Simulation summary

TM predicts that tetragonal GaPdNb(110) [I4mm, no. 107] (d_slab = 6.1 Å) has a DOS near E_F (about ±0.2 eV) of 0.581 states/eV per atom. optB86b-vdW predicts that a neutral Ca vacancy defect in hexagonal Al3ZnCa3Ge2 [P-62m, no. 189] (27-atom simulation cell, with respect to the elemental phases) (remark: doubtful: it includes the strain energy of another functional's geometry) has a defect formation enthalpy ΔH_f of 2.52 eV.